DFT results

Crystal; Space group; System; Functional; Remark; Result
MoGeSi; P4/nmm, tetragonal; -; r2SCAN; -; "calculated density 7.19 g cm⁻³; cohesive energy 4.86 eV/atom; DOS at the Fermi level 0.123 per eV per atom"
Y16Pt7Ge8; Pm; -; PBEsol; -; formation energy from the elements -1.05 eV/atom
PaO(OH)₃·2H₂O; C2, monoclinic; treated as non-magnetic; r2SCAN+rVV10; -; mean atomic volume 9.8 Å^3/atom
ScGa3O6; R3; -; PBE0; without LO-TO splitting; maximum zone-center phonon frequency (no LO-TO splitting) 692 cm⁻¹